DFT results

| compound | symmetry | method | remark | conduction-band effective mass [mₑ] |
|---|---|---|---|---|
| monoclinic Br6 Ca2 Pb1 | #12 | r²SCAN+rVV10 | doubtful | 0.85 |